Compound & Space group & System & Theory & Result \\
\hline
HP2-SiS2 & P21/c & Cr substituting for Si (site 2 of 3), 1 in 12 & PBEsol+DMFT & largest long-lived d-shell local moment in the paramagnetic state 2.117 μB; largest instantaneous d-electron local moment 2.559 μB \\
Heusler MnCo$_2$Sn & - & substitutional Na impurity at the Sn site (Na$_{Sn}$), 1 of 8 replaced & PBEsol+DMFT & largest long-lived d-shell local moment in the paramagnetic state 3.555 μB; largest instantaneous d-electron local moment 3.706 μB \\
FeZrF$_6$ & #225 & - & PBEsol+DMFT & largest long-lived d-shell local moment in the paramagnetic state 3.912 μB; largest instantaneous d-electron local moment 3.924 μB \\
TiV2MoN4 & P3m1 & neutral Ti vacancy, 32-atom cell & PBEsol+DMFT & largest long-lived d-shell local moment in the paramagnetic state 0.315 μB; largest instantaneous d-electron local moment 1.795 μB \\
CaFeC & - & (100) film, about 12 Å thick (on the ordered crystal's own axes) & PBEsol+DMFT & largest long-lived d-shell local moment in the paramagnetic state 0.276 μB; largest instantaneous d-electron local moment 1.755 μB; ratio of the quasiparticle effective mass to the band mass 1.190 \\
Y2Cr2C3 & C2/m & N substituting for C (3-fold site), 1 in 12 & PBEsol+DMFT & largest long-lived d-shell local moment in the paramagnetic state 0.308 μB; largest instantaneous d-electron local moment 1.917 μB \\
CaNiN & P42/mmc & Cu substituting for Ni, 1 in 8 & PBEsol+DMFT & largest long-lived d-shell local moment in the paramagnetic state 0.612 μB; largest instantaneous d-electron local moment 1.110 μB \\
wolframite-type indium vanadate & #13 & substitutional Se impurity at the In site (Se$_{In}$), 1 of 8 replaced & PBEsol+DMFT & largest long-lived d-shell local moment in the paramagnetic state 0.973 μB; largest instantaneous d-electron local moment 1.606 μB \\
Cu$_2$CoBr$_4$(101) surface & #121 & 4.9 Å thick film & PBEsol+DMFT & largest long-lived d-shell local moment in the paramagnetic state 2.896 μB; largest instantaneous d-electron local moment 2.917 μB \\
Fe$_5$Al$_4$Si(110) surface & #123 & 4.0 Å thick film & PBEsol+DMFT & largest long-lived d-shell local moment in the paramagnetic state 1.610 μB; largest instantaneous d-electron local moment 2.197 μB; ratio of the quasiparticle effective mass to the band mass 3.416 \\
sodium ferrite & #7 & - & PBEsol+DMFT & largest long-lived d-shell local moment in the paramagnetic state 4.652 μB; largest instantaneous d-electron local moment 4.683 μB \\
D022 VPd$_3$ & - & substitutional Ag impurity at the Pd site (Ag$_{Pd}$) (site 1 of 2), 1 of 24 replaced & PBEsol+DMFT & largest long-lived d-shell local moment in the paramagnetic state 1.081 μB; largest instantaneous d-electron local moment 2.204 μB \\
WCr4Al & F-43m & neutral W vacancy, 24-atom cell & PBEsol+DMFT & largest long-lived d-shell local moment in the paramagnetic state 0.223 μB; largest instantaneous d-electron local moment 1.957 μB \\
LiMoOsAl & #216 & - & PBEsol+DMFT & largest long-lived d-shell local moment in the paramagnetic state 0.055 μB; largest instantaneous d-electron local moment 1.745 μB \\
SrNi2Zn3 & P6/mmm & Co substituting for Ni, 1 in 12 & PBEsol+DMFT & largest long-lived d-shell local moment in the paramagnetic state 0.372 μB; largest instantaneous d-electron local moment 1.351 μB \\
BaNb7O9 & P4/mmm & Ag substituting for Nb (site 3 of 3), 14.3% Ag & PBEsol+DMFT & largest long-lived d-shell local moment in the paramagnetic state 0.160 μB; largest instantaneous d-electron local moment 1.581 μB \\